Computed values

Al6GaBAs8 (space group P3m1)
functional: PBE+D3
remark: doubtful: it includes the strain energy of another functional's geometry
enthalpy of mixing ΔH$_{mix}$ from the P3m1 end members Al$_{3}$GaAs$_{4}$ and Al$_{3}$BAs$_{4}$: 9.672 meV/atom